DFT (PBEsol) gives Cu2HgS3SnTe (Cm, monoclinic) a density of electronic states g(E) within roughly 0.4 eV on either side of the Fermi level of 0.144 states/eV per atom. DFT (PBEsol) gives LiRhZn (Pm, monoclinic) an atomic volume of 13 Å³ per atom. DFT (PBEsol) gives Au2CuIn (I4/mmm) a heat of formation of -0.1 eV atom⁻¹. MACE-MPA-0 (machine-learned potential) predicts that substitutional B on the N site (B_N) (site 6 of 7) in HfN7TiZr5 (Cm, monoclinic) (sublattice concentration 1/21) has a ΔE_sub of 1.6 eV. DFT (PBEsol) predicts that a neutral Se vacancy (site 1 of 2) in a sheet of Zr3Se4Te2 (27-atom cell) has a work function of 4.8 eV. DFT (r2SCAN) predicts that substitutional S on the O site (S_O) in ilmenite LiNbO3 (sublattice concentration 1/24) has a lattice parameter a of 5.255 angstrom, a unit cell dimension c of 14.49 angstrom, an average nearest-neighbor distance at the 4-coordinate dopant site of 2.400 angstrom and a change in cell volume per atom of 3.876 %. SOGGA gives a slab cut parallel to the (100) plane of GeRu2SiY (thickness ~8 Å, Fe replacing the outermost Ru atoms) a work function of 4.2 eV. DFT (PBEsol) gives substitutional Te on the Br site (Te_Br) (next to 2 Lu) in a sheet of Br2LuS2Sc (sublattice concentration 1/12) a computed HOMO-LUMO gap of 0.257 eV.